Simulation summary

Within HSE, the (110) facet of orthorhombic Rh3Ir in Pmmm, #47 (10.9 Å thick film) (remark: doubtful) is found to have a density of states within about 0.2 eV of the Fermi level of 0.978 states/eV per atom. The (100) surface of TaRh2 in Cmmm (5.8 Å film) was studied in LDA, where its density of states within about 0.2 eV of the Fermi level equals 0.680 states/eV per atom. Within HSEsol+SOC, the (110) facet of tetragonal AlIr3V2 in P4/mmm, #123 (5.9 Å thick film) is found to have a density of states within about 0.2 eV of the Fermi level of 0.613 states/eV per atom. hexagonal Al3MnZr3Si2 in P-62m, #189 was studied in N12, where its density of states within about 0.2 eV of the Fermi level equals 0.474 states/eV per atom. The (110) facet of CsCl-type CdLu (10.2 Å thick film) was studied in GGA-PBEsol, where its density of states within about 0.2 eV of the Fermi level equals 1.181 states/eV per atom. The (100) facet of CrB-type GaLa in Cmcm, #63 (8.9 Å thick film) was studied in MS-PBEl, where its density of states within about 0.2 eV of the Fermi level equals 0.918 states/eV per atom. Within r²SCAN, the (010) facet of monoclinic Cd4S3Se in C2/m, #12 (9.6 Å thick film) is found to have a density of states within about 0.2 eV of the Fermi level of 0.091 states/eV per atom. The (110) facet of cubic CoRhMnTi in F-43m, #216 (8.4 Å thick film) was studied in WC, where its density of states within about 0.2 eV of the Fermi level equals 0.705 states/eV per atom, its spin polarisation near the Fermi level equals -5.18 % and its largest spin moment on one atom equals 3.521 μB. Within r²SCAN, the (110) facet of tetragonal Nb4N5 in I4/m, #87 (14.5 Å thick film) is found to have a density of states within about 0.2 eV of the Fermi level of 0.178 states/eV per atom. The (110) facet of tetragonal SnInAu2Ba in P4/nmm, #129 (9.8 Å thick film) was studied in TASK, where its density of states within about 0.2 eV of the Fermi level equals 0.347 states/eV per atom. Within GGA-PBEsol, the (11-20) facet of hexagonal AgAu in P-6m2, #187 (7.1 Å thick film) (remark: doubtful) is found to have a density of states within about 0.2 eV of the Fermi level of 0.372 states/eV per atom. The (110) facet of CsCl-type zirconium cobalt (6.7 Å thick film) was studied in PBEsol+SOC (remark: not the ground state), where its density of states within about 0.2 eV of the Fermi level equals 0.808 states/eV per atom, its largest spin moment on one atom equals 0.348 μB and its largest orbital moment on one atom, in size equals 0.020 μB. Within r²SCAN+rVV10, the (101) facet of tetragonal Ag2AuMg3 in P4/mmm, #123 (9.3 Å thick film) is found to have a density of states within about 0.2 eV of the Fermi level of 0.346 states/eV per atom. A (001) slab of CuNiTe (roughly 12 angstroms thick, using the ordered phase's crystallographic axes, outermost copper atoms replaced by silver) was studied in LDA, where its density of states within about 0.2 eV of the Fermi level equals 0.739 states/eV per atom. Within HSE, the (010) surface of Ni7Al3 in C2/m (7.3 Å film) is found to have a density of states within about 0.2 eV of the Fermi level of 0.356 states/eV per atom. The (110) facet of tetragonal Ni5Pt in P4/mmm, #123 (7.3 Å thick film) was studied in r²SCAN+rVV10, where its density of states within about 0.2 eV of the Fermi level equals 1.214 states/eV per atom, its spin polarisation near the Fermi level equals -71.88 % and its largest spin moment on one atom equals 0.948 μB.